[r²SCAN+rVV10] free-standing (1̄11) slab of monoclinic (P21/c) ZrO₂ with 10 cation layers, clean slab (remark: not checked against measurements): surface stress fxx (x along the 6.76 Å cell edge, tensile > 0) = 3.67 N/m, surface stress in the in-plane direction orthogonal to the 6.76 Å edge of the surface cell (positive values tensile) = 2.20 N/m, magnitude of the shear component of the surface stress along the 6.76 Å axis = 0.15 N/m